Calculated properties

NbMnCoAl (space group F-43m), -1.5% biaxial strain in the (001) plane, other dimensions held by DFT-PBE (remark: doubtful: it includes the strain energy of another functional's geometry) => E_strained − E_unstrained 24.59 meV/atom